{"compound": "monoclinic perovskite BiMnO3", "space_group": "C2/c", "method": "r2SCAN", "ρ [g/cc]": 8.50, "decomposition energy (negative if stable) [meV/atom]": 34, "E_coh per atom [eV atom⁻¹]": 4.48, "N(EF) [per eV per atom]": 0.03, "expt.": "BiMnO3 (perovskite): density = 8.43 g/cm³ (from unit-cell volume)"}